Computed values

Crystal; Space group; Case; Method; Result
trigonal CaAg2S2(10-11) slab; P-3m1; slab thickness = 9.5 Å; HSE06; "average nearest-neighbor distance ⟨dNN⟩ 2.616 Å; separation of the film's two opposite outermost atomic planes 7.311 Å; shortest nearest-neighbor distance 2.557 Å"
monoclinic Hf3TaS2Se6; P2/m; nanosheet, 1L; r2SCAN+D3(BJ); "average nearest-neighbor distance ⟨dNN⟩ 2.583 Å; thickness between the outermost atoms 3.279 Å; length of lattice vector a 3.653 Å; cell parameter along the b axis 12.68 Å"